First-principles data

r²SCAN gives a silicon vacancy close to the Si(001)/HfO₂ interface (4.6 Å into the Si from interface 2, the lower (001) face of Si against HfO2, at a site bonded to 4 Si, Fermi level at the VBM of Si, against Si) (remark: one site in one model; a nearby site is lower; a lower state of another sort isn't counted; the defect moves or rebonds away from this site; not converged with the cell's size; not checked against measurements) a formation energy (charge -1) of 4.03 eV.
r2SCAN on HSE06 geometries predicts that Hg on Si's site in α-quartz SiO2 in P3221 (charge -1, spin 1/2, about C2 symmetry, nucleus: Si with 4 O at 1.60 to 1.62 Å, 6.23 Å from the atom with the most spin, mean of 2 alike) has a net spin on the atom (in its Voronoi cell) of 0.001 electrons.
r²SCAN predicts that a Ga dangling bond (backed by three N) with Ge in place of the Ga near the interface of SiO2 on the polar faces of Al0.25Ga0.75N (0.6 Å into the Al0.25Ga0.75N from interface 1, the metal face, (0001), of Al0.25Ga0.75N against SiO2) (remark: one site in one model; includes a wider rearrangement of the stack; not checked against measurements) has a passivation reaction energy (negative if exothermic) exchanging atoms with Ge and α-Ga (Fermi level at mid-gap of Al0.25Ga0.75N) of 0.88 eV.
rev-vdW-DF2 predicts that the reaction Ni(iPr-dad)2* → Ni(iPr-dad)* + iPr-dad* on Ni/Si-terminated NiSi(111) precovered with 0.6 iPr-dad per nm² (1.54 nm² cell, iPr-dad: 1,4-diisopropyl-1,4-diazabutadiene) (remark: this method missed its lab check on clean surfaces' barriers; the layer rearranges into a higher form than its reference, and a lower one may exist; DFT didn't follow the whole path) has an activation barrier from the adsorbed reactant of 0.50 eV.
r²SCAN gives cleavage fracture on (0001) planes in AlN in P6₃mc, hexagonal (wurtzite, asymmetric cut between planes 1.90 Å apart, Al outermost on one half, N on the other) (remark: not checked against measurements; may depend on the slab's thickness) a relaxed work of separation (both faces together, in the 1×1 cell) of 7.49 J/m², a rigid work of separation (both faces together, unrelaxed) of 7.96 J/m² and a rigid work of separation per broken bond of 4.15 eV.
r2SCAN+rVV10 gives SiH(NMe2)3 adsorbed on hydroxylated bixbyite In2O3(111), with 3.4 bridging OH per nm² (coverage 0.56 per nm², intact) (remark: at best metastable, as a reacted form is lower in r2SCAN+rVV10) a deformation energy of the surface of 0.10 eV, a deformation energy of the adsorbate of 0.34 eV, an interaction energy of the deformed adsorbate and surface of -1.66 eV and a nonlocal dispersion term of the adsorption energy of -0.60 eV.
r²SCAN gives an In atom (with a share of the trapped electrons; neighbours O at 2.14, 2.23 and 2.24 Å; nearest metal In at 2.93 Å; 2.0 Å from the defect) at an O vacancy with one H 3.7 Å away (charge -1; as H on metal; the missing O was bonded to 1 In and 2 Ga; the metals nearest to the vacant site are In at 1.5 Å, In at 2.0 Å, In at 2.4 Å, In at 3.3 Å and Ga at 3.3 Å) in amorphous oxide of In and Ga in the atomic ratio 1:1 (remark: such values missed their lab check, which had only other elements; a learned potential made the glass; it may ionize in a larger cell; metals trap two of the electrons, and in HSE06 such forms are almost never as stable as charge +1) a quadrupole coupling C_Q of ¹¹⁵In of -257 MHz and a field-gradient asymmetry η of 0.24.
GGA-PBEsol gives the band of the rock of CH3 bonded to N (mixed with the antisymmetric N-C stretch of CH3 bonded to N; the 3rd highest in wavenumber of 3 such; 6 modes per cell) at the reacting site after the step N-H* + Hf(NMe2)4 → N-Hf(NMe2)3* + HNMe2 on β-Si₃N₄(101̄0) covered with NH₂ (4.5 nm⁻²) and NH (4.5 nm⁻²) (supercell cross-section 1.3 nm²) (remark: not checked against measurements; the product may have lower forms) an infrared intensity (per cell, field normal to the surface) of 2.1 km/mol.
harmonic transition-state theory on optB88-vdW//rev-vdW-DF2 gives splitting of Ir(CH₂CHCH₂)₃* into Ir(CH₂CHCH₂)₂* and CH₂CHCH₂* on the (111) face of iridium with preadsorbed oxygen at 5.0 × 10¹⁴ cm⁻² (cell cross-section 1.61 nm^2) (remark: the same calculation in rev-vdW-DF2 missed its lab check on clean surfaces' barriers; any barrier to entering the layer is left out; DFT didn't follow the whole path; may be too fast, as any rise to the separated fragments isn't counted) a log10 of the reaction probability per collision from the gas (300 °C, if the layer doesn't block it) of 0.0.
HSE06 on r2SCAN geometries predicts that an O atom (neighbours Ga at 1.93 Å (which has 3 O), In at 2.15 Å (6 O), In at 2.22 Å (5 O); 2.9 Å from the defect) at an O vacancy holding one H (charge 0; as H on metal; the missing O was bonded to 1 In, 2 Ga and 1 Zn; nearest metals Ga at 1.8 Å, In at 1.9 Å, Zn at 2.6 Å, Ga at 2.6 Å and In at 3.6 Å) in amorphous phase of In-Ga-Zn-O with 1:2:1 cation stoichiometry (remark: a learned potential made the glass; this form is never the stable one in HSE06) has a net s spin on the atom (in its PAW sphere) of 0.007 electrons and a net p spin on the atom (in its PAW sphere) of 0.069 electrons.
PBEsol on HSE06 geometries gives Ca on Ga's site next to Mn on Ga's site in wurtzite GaN in P63mc (charge -1, spin 2, about Cs symmetry, nucleus: Ga with 4 N at 1.90 to 1.96 Å, 3.29 Å from the atom with the most spin, mean of 2 alike) (remark: the isotropic part lacks core polarization) an isotropic ⁶⁹Ga hyperfine coupling a of 15.7 MHz and an axial ⁶⁹Ga hyperfine coupling b (A∥ = a + 2b) of 0.80 MHz.
r2SCAN+rVV10//rev-vdW-DF2 gives the reaction MoBr* → Mo* + Br* on Si-terminated Mo₃Si(110) precovered with 14.8 Si per nm² (cell cross-section 1.35 nm^2) (remark: this method puts whole depositions too far uphill; the surface itself rearranges; the layer has a lower arrangement that the search missed) a reaction energy (each species adsorbed separately) of 0.92 eV.
RPBE//r2SCAN+rVV10 predicts that the reaction O(surface) + F2(g) → 2 F(surface) + 1/2 O2(g) on F-substituted anatase TiO₂(001), with 5.5 O/nm² of the initially bare surface replaced by 2 F per O (1.28 nm^2 surface supercell) (remark: not checked against measurements; the starting surface has a lower form) has a mean reaction energy (from zero up to this coverage) of -4.53 eV.
GGA-PBEsol gives wurtzite Zn0.67Mg0.33O with S on 8.33% of the anion sites (stress-free, one quasi-random Zn32Mg16O44S4 cell, single domain) (remark: the same calculation in r2SCAN+rVV10 missed its lab check) a piezoelectric constant d33 of 13.8 pm/V, a piezoelectric constant d31 of -6.5 pm/V, a piezoelectric constant d15 of -11.5 pm/V and a piezoelectric constant d33,f of a clamped film (along c) of 7.16 pm/V.
r²SCAN gives the vacancy-vacancy pair (V_Hf–V_O) in monoclinic HfO₂ in P2₁/c, monoclinic (O site in a shell of 3 Hf, mean radius 2.08 Å, charge states -2 and -3 with net moments of 0 μB and 1 μB respectively, the -2 state being metastable) a mass-weighted displacement ΔQ between the charge states (-2/-3) of 3.45 amu^½ Å and a largest displacement of an atom between the charge states (-2/-3) of 0.17 Å.
r²SCAN gives an O atom (bonded to 3 In; 3.88 Å from the defect) at two interstitial H from a split H2 (charge 0; as one H on metal and a hydroxyl; the metals nearest to either H are In at 1.8 Å, Zn at 2.3 Å, Zn at 2.4 Å, In at 2.8 Å and In at 2.8 Å) in amorphous oxide of In and Zn in the atomic ratio 5:1 (remark: such values missed their lab check; a learned potential made the glass) a quadrupole coupling C_Q of ¹⁷O of 5.57 MHz and a field-gradient asymmetry η of 0.63.
r2SCAN with a full core hole gives an O atom (neighbours Ga at 1.87 Å (which has 4 O), Ga at 1.89 Å (4 O), Zn at 1.99 Å (4 O)) in amorphous oxide of Ga and Zn in the atomic ratio 2:1 (undefected host, quenched structure no. 8, broadening width 1 eV, energies corrected to reproduce the experimental peak in ZnO) (remark: such values missed their lab check; a learned potential made the glass) an onset of the O K-edge absorption (where the cross-section reaches 0.25 Mb) of 532.71 eV, a centroid of the O K-edge absorption (over 528 to 548 eV) of 538.50 eV, a peak energy of the O K-edge absorption (1st of 2 peaks) of 534.3 eV and a peak energy of the O K-edge absorption (2nd of 2 peaks) of 541.1 eV.
GGA-PBEsol predicts that the band of the Hf-O stretch of O bonded to Hf and two Zn (mixed with the symmetric Zn-O stretch of O bonded to Hf and two Zn; one mode per cell) at the reacting site after the step O-H* + O-HfCl3* → (O)2HfCl2* + HCl (earlier: HfCl4 binds at O-H and loses Cl as HCl) on amorphous InGaZnO4 with 6.9 OH per nm² (1.2 nm² cell) (remark: one small patch, and a learned potential made the glass; the product may have lower forms) has a mean length of the stretching bonds of 1.938 Å.
DD-r2SCAN predicts that the Bi-S pair (Bi_Si–S_Si) in diamond cubic Si in Fd3̄m, cubic (spin-polarized, total moment 0 μB at charge state +1 and 1 μB at charge state 0) (remark: it has rearranged away from the named sites; such values missed their lab check) has a vertical emission energy if radiative (electron capture at charge +1) of 0.14 eV, a vertical photoionization energy (electron release from charge 0) of 0.22 eV, a vertical emission energy if radiative (hole capture at charge 0) of 0.93 eV and a vertical photoionization energy (hole release from charge +1) of 1.01 eV.
r²SCAN gives the Be-Sn pair (Be_Ga–Sn_Ga) in beta-Ga₂O₃ (charge 0, on the Ga site with 4 O at 1.84 to 1.87 Å and the Ga site with 6 O at 1.94 to 2.08 Å, atom: Sn with 6 O at 2.02 to 2.12 Å, part of the defect) a Bader charge of Sn (ground state) of 2.55 e.
r²SCAN gives Ga_As at the As core of the Lomer edge dislocation in GaAs in F4̄3m, cubic (Burgers vector 1/2⟨110⟩, line along ⟨110⟩, glide plane (001), core structure: 5/7 ring, one defect per 16.0 Å of line) (remark: this method missed its lab check in Si; may be much too strong, as the cell's other dislocations add to the shear; includes the potential of a charged line, which depends on the cell; the crystal between the cell's cores is strongly sheared) a binding energy to the dislocation (positive if they attract, Fermi level 0.24 eV above the valence band) of 1.22 eV and a binding energy to the dislocation (positive if they attract, Fermi level 0.37 eV above the valence band) of 1.35 eV.
HSE06 on r2SCAN geometries gives Ta_Zn-doped Zn₂SnO₄ (P₄₁₂₂) at 6.25% site fraction, 1.5×10²¹ Ta/cm³ (periodic neutral impurity centers of point group 1, first coordination shell of 6 O, pristine r2SCAN lattice vectors, non-SOC calculation) (remark: not checked against measurements) a computed mean energy of the second-lowest minority-spin impurity band in the gap (above the valence band edge) of 2.47 eV, a computed bottom of the second-lowest minority-spin impurity band in the gap (above the valence band edge) of 2.13 eV, a computed top of the second-lowest minority-spin impurity band in the gap (above the valence band edge) of 2.56 eV, a filling of the second-lowest minority-spin impurity band in the gap of 100 %, a share on Ta of the second-lowest minority-spin impurity band in the gap of 6 % and a share on Ta's neighbors of the second-lowest minority-spin impurity band in the gap of 28 %.
transition-state theory with Eckart tunneling on PBE0-D3(BJ)//ωB97X-D3(BJ) predicts that the gas-phase protolysis SiH(N(CH3)2)3 + N2H4 → SiH(N(CH3)2)2(NHNH2) + HN(CH3)2 (remark: the same calculation in ωB97M-V missed its lab check on rates) has a log10 of the rate constant in cm³ molecule⁻¹ s⁻¹ (100 °C, high-pressure limit) of -28.8, a log10 of the rate constant in cm³ molecule⁻¹ s⁻¹ (200 °C, high-pressure limit) of -26.0, a log10 of the rate constant in cm³ molecule⁻¹ s⁻¹ (300 °C, high-pressure limit) of -24.1 and a log10 of the rate constant in cm³ molecule⁻¹ s⁻¹ (400 °C, high-pressure limit) of -22.8.
HSE06 predicts that a Zn vacancy with added H near the interface of amorphous Al2O3 on ZnO(11-20) (2.3 Å from interface 1 on the ZnO side) (remark: one site in one model) has a net spin moment (charge state 0) of 1 μB, a length of the H atom's shortest bond, to O (charge state 0) of 0.971 Å, an intrinsic atomic orbital (IAO) charge of the H atom (charge state 0) of 0.40 e and a largest Hirshfeld spin of one atom, on O (charge state 0) of 0.57 μB.
RPBE//r2SCAN+rVV10 gives the etch step (*GeH)(*Si)2Si(OH) + H2O(g) → (*Si)2Si(OH)2 + *GeH2 (H2O breaking the Si-Ge dimer bond) on Si₀.₅Ge₀.₅(100)-2×1 with one H saturating the dangling bond of each dimer atom (Si site with initial bond lengths Si–O 1.66 Å, Si–Si 2.35 and 2.36 Å, Si–Ge 2.47 Å, cleavage of the 2.47 Å bond, 1.22 nm² surface cell) (remark: not checked against measurements; one random arrangement of the alloy) an adsorption energy before reaction (negative if bound) of -0.14 eV.
r2SCAN + Landauer transport predicts that F at the (112̄3)[11̄00] symmetric tilt grain boundary in hcp Ru (substitutional at Ru site, 3.63 solute atoms/nm²) (remark: this method missed its lab check on pure metals' clean boundaries; the solute changed the boundary's structure; may not be converged) has a specific resistance added to the clean boundary's of 0.165 fΩ m², a specific resistance of 0.814 fΩ m², a mean electron reflection probability of 58.7 % and a Landauer conductance per area of 0.7202 ×10¹⁵ S/m².
HSE06 on r2SCAN geometries predicts that a Zn atom (bonded to 4 O; to 5 O without the defect; 2.72 Å from the defect) at an O vacancy (charge 0; the missing O was bonded to 2 Ga and 1 Zn; nearest metals Ga at 1.5 Å, Ga at 1.6 Å, Zn at 2.7 Å, Ga at 3.0 Å and Ga at 3.5 Å) in amorphous phase of In-Ga-Zn-O with 1:4:1 cation stoichiometry (remark: such values missed their lab check; a learned potential made the glass) has a quadrupole coupling C_Q of ⁶⁷Zn of 27.3 MHz.
r²SCAN gives the Hf-Mg pair (Hf_Zr–Mg_Zr) in monoclinic ZrO₂ (net charge 0 e) (remark: such values missed their lab check) an initial-state O 1s binding-energy shift from the perfect crystal (one atom 1.3 Å from the defect's centre) of -0.48 eV, an initial-state O 1s binding-energy shift from the perfect crystal (one atom 1.4 Å from the defect's centre) of -0.30 eV, an initial-state O 1s binding-energy shift from the perfect crystal (one atom 2.4 Å from the defect's centre) of -0.11 eV, an initial-state O 1s binding-energy shift from the perfect crystal (mean over 2 atoms 2.9 Å from the defect's centre, the 3rd highest in value of 3 sorts there) of -0.41 eV, an initial-state O 1s binding-energy shift from the perfect crystal (one atom 2.9 Å from the defect's centre, the 2nd highest in value of 3 sorts there) of -0.19 eV and an initial-state O 1s binding-energy shift from the perfect crystal (one atom 2.9 Å from the defect's centre, the highest in value of 3 sorts there) of -0.13 eV.
HSE06 on r2SCAN geometries predicts that an O atom (bonded to 2 In, 1 Ga and 1 Zn at 2.00 to 2.43 Å) in amorphous phase of In-Ga-Zn-O with 2:1:2 cation stoichiometry (melt-quench model no. 6, without defects) (remark: such values missed their lab check; a learned potential made the glass) has a quadrupole coupling C_Q of ¹⁷O of -3.75 MHz.
PBEsol on rescaled r2SCAN geometries predicts that an isolated 1.12 nm thick (101̄0) slab of MoP in P6̄m2, hexagonal ([0001] transport at 300 K, asymmetrically terminated film of 8 atomic planes, P-terminated top side decorated with ordered O adatoms at an areal density of 9.7 nm⁻²) (remark: not checked against measurements) has a ballistic conductance per width of 6.90 G₀/nm, a ballistic conductance per cross-sectional area of 0.480 ×10¹⁵ S/m², a ratio to the bulk's ballistic conductance per area of 0.633, a ratio to the bulk's conductivity (at the same constant relaxation time) of 0.341 and a ratio to the clean film's ballistic conductance (along the same crystal direction) of 0.783.
rev-vdW-DF2 gives an ordered monolayer of the phosphonic acid C4H11O3P (R-PO(OH)2 → RPO3H* + ½ H2, R = butyl) on bare WC(0001), ending in W (remark: this kind of calculation missed its lab check) a packing density with the lowest energy per molecule (out of 3.42, 3.9 and 4.55) of 4.55 molecules/nm².
RPBE-D3//r2SCAN+rVV10 gives SiH3(NMe2) adsorbed on graphite(0001) (molecular adsorption, coverage 0.77 nm⁻²) (remark: not checked against measurements) an adsorption energy (negative if bound) of -0.46 eV.